Calculated properties

## monoclinic Ga2Al4N5As in Cm, oxygen at the nitrogen position (site 2 of 5), on 1 of 10 sublattice sites
r2SCAN+D3(BJ) results
substitution energy: -2.22 eV

## Ca4MgAu in F-43m, In substituting for Mg, 1 in 4
MACE-MPA-0 (machine-learned potential) results
substitution energy: -0.89 eV

## tetragonal CaZrIr4Si4 in P4/mmm, aluminum at the silicon position (site 2 of 2), on 1 of 16 sublattice sites
r2SCAN+SOC results
substitution energy: 0.50 eV

## HgZn3Se3Te in P3m1, S substituting for Te, 1 in 4
MACE-MPA-0 (machine-learned potential) results
substitution energy: -0.54 eV

## wolframite-type GaTaO4, silver at the tantalum position, on 1 of 8 sublattice sites
AM05 results
remark: doubtful: it includes the strain energy of another functional's geometry
substitution energy: 12.17 eV

## cubic Ba2TiSnO6 in Fm-3m, lead at the barium position, on 1 of 8 sublattice sites
WC results
remark: doubtful: it includes the strain energy of another functional's geometry
substitution energy: 4.31 eV

## trigonal GaGeO3 in P-31m, aluminum at the gallium position, on 1 of 6 sublattice sites
DFT (PBEsol) results
substitution energy: -3.05 eV

## orthorhombic Na2PdS2 in Cmc21, lead at the sodium position (7-fold site), on 1 of 12 sublattice sites
DFT (PBEsol) results
substitution energy: 1.79 eV

## La3AlO in Cmcm, Y substituting for La (15-fold site), 1 in 18
DFT (PBEsol) results
substitution energy: -0.27 eV

## orthorhombic Mg4La2PdAu in Amm2, nickel at the gold position, on 1 of 4 sublattice sites
DFT (r2SCAN) results
substitution energy: 1.31 eV

## Nb3WAl2C2 in P3m1, P substituting for C (next to 6 Nb), 1 in 8
hybrid DFT (HSE06) results
substitution energy: 1.78 eV

## chalcopyrite MgGeAs2, copper at the germanium position, on 1 of 10 sublattice sites
DFT (PBEsol) results
substitution energy: 1.97 eV

## TiPt2S5Se in P3m1, P substituting for Se, 1 in 4
r2SCAN+D3(BJ) results
substitution energy: 1.77 eV

## WAs2 in C2/m, Y substituting for W, 1 in 12
SG4 results
remark: doubtful: it includes the strain energy of another functional's geometry
substitution energy: -1.16 eV

## tetragonal MgGa2SnN4 in I-42m, germanium at the tin position, on 1 of 4 sublattice sites
hybrid DFT (HSE06) results
remark: doubtful: it includes the strain energy of another functional's geometry
substitution energy: -1.08 eV

## orthorhombic WTiO4 in Pmc21, fluorine at the oxygen position (next to 2 W), on 1 of 16 sublattice sites
hybrid DFT (HSE06) results
substitution energy: 0.48 eV